Q: What does r²SCAN give for SmZnPO (R-3m)?
A: The mean phonon frequency ⟨ω⟩ for Sm atoms is 134 cm⁻¹, the mean phonon frequency ⟨ω⟩ for Zn atoms is 143 cm⁻¹, the mean phonon frequency ⟨ω⟩ for P atoms is 281 cm⁻¹ and the mean phonon frequency ⟨ω⟩ for O atoms is 386 cm⁻¹.

Q: What does r²SCAN+U give for SrMn(BO3)2 (R-3) (temperature: 600 K)?
A: The Λ_median of heat-carrying phonons is 17 nm, the median speed of heat-carrying phonons is 3.7 km/s and the κ-weighted median phonon relaxation time is 4.6 ps.

Q: What does r²SCAN+rVV10 give for C3H9AlO9 (R-3)?
A: The high-frequency edge of the phonon DOS is 3230 cm⁻¹, the frequency of the highest longitudinal optical (LO) mode at the Γ point is 3229 cm⁻¹, the average phonon frequency ⟨ω⟩ is 1024 cm⁻¹, the Debye temperature θD from the average phonon frequency is 1964 K, the largest phonon band gap is 1263 cm⁻¹ and the ZPVE is 190.4 meV per atom.

Q: What does r²SCAN give for half-Heusler GdPtSb (temperature: 600 K)?
A: The Λ_median of heat-carrying phonons is 10 nm, the median speed of heat-carrying phonons is 1.9 km/s and the κ-weighted median phonon relaxation time is 5.6 ps.